Crystal	System	Theory	Remark	Ge 2p BE shift with respect to GeH4 vapour (energy zero: GaN valence band maximum for the solid, vacuum level for the vapour) [eV]
Al2SiO5-covered GaN(0001)	added Ge atom (bonded to 3 N at 2.02 to 2.06 Å; 0.6 Å into the GaN from the interface at the Ga face (0001) of GaN) at a Ga dangling bond (backed by three N) with Ge in place of the Ga (charge 0; 0.6 Å into the GaN from the interface at the Ga face (0001) of GaN) in a stack	r²SCAN ΔSCF on HSE06 geometries	atoms' shifts narrowly missed their lab check; one small model of the interface	-8.56